{"compound": "InGaZnO4 (amorphous)", "system": "O atom (bonded to 3 Ga; 3.63 Å from the defect) at an O vacancy (charge 0; the missing O was bonded to 1 In and 2 Ga; nearest metals Ga at 1.6 Å, Ga at 1.8 Å, In at 2.3 Å, Zn at 2.9 Å and Zn at 3.0 Å)", "method": "r2SCAN", "remark": "not checked against measurements; a learned potential made the glass; with the core hole its sign may differ", "initial-state O 1s binding energy relative to the average for oxygen in the defect-free film [eV]": 0.03, "O 1s binding energy shift without final-state effects, relative to the same atom in the absence of the defect [eV]": -0.05}
{"compound": "clean Ru(0001)", "system": "reaction [C4H10O3P]H* + Hf(NMe2)4 → [C4H10O3P]Hf(NMe2)3* + HNMe2 (Hf(NMe2)4 = tetrakis(dimethylamido)hafnium) at a full inhibitor layer of butylphosphonic acid (bound by BuPO3H2 → PC4H10O3* + ½ H2; 5.7 per nm²), 10 Pa gas pressure, 1.57 nm² cell", "method": "transition-state theory on optB88-vdW//r2SCAN+rVV10", "remark": "not checked against measurements; a lower path may exist; from a constrained structure, not a true saddle; the reference layer relaxed to a lower form; with estimated vibrations", "Arrhenius parameter Ea for the rate constant from the adsorbed state at 250 °C [eV]": 5.81, "log10 k_fwd (k_fwd in s⁻¹, adsorbed reactant) at 250 °C": -47.4, "log10 of the reaction probability per surface collision at 250 °C": -58.3}
{"compound": "amorphous SiO2 with 4.1 OH per nm²", "system": "inhibitor layer of octylphosphonic acid (bound by OctPO3H2 + OH* → PC8H18O3* + H2O), 1.45 nm² cell", "method": "HSE06-D3(BJ)//r2SCAN+rVV10", "remark": "r2SCAN+rVV10 missed its lab check on layers' densities and losses; one patch of a glass that a learned potential made; the slab has a lower form", "full-layer coverage, until sites run out or further molecules gain over 0.6 eV less than the first [molecules per nm²]": 2.8}
{"compound": "monoclinic hafnium oxide", "system": "N on the O site paired with Mg on the Hf site, charge +2, at a 3-fold site of O, C1 symmetry, local vibrational mode: the highest of 2, mainly a stretch of O-N", "method": "PBEsol at r2SCAN's lattice", "remark": "its lab check passed, but had no case like this", "vibrational frequency in the harmonic approximation [1/cm]": 1158}